## Hf3Ti4N7 [C2/m]
PET-OMAD-S (machine-learned potential) results
lowest optical phonon at the zone centre (negative if imaginary): 102.0 cm⁻¹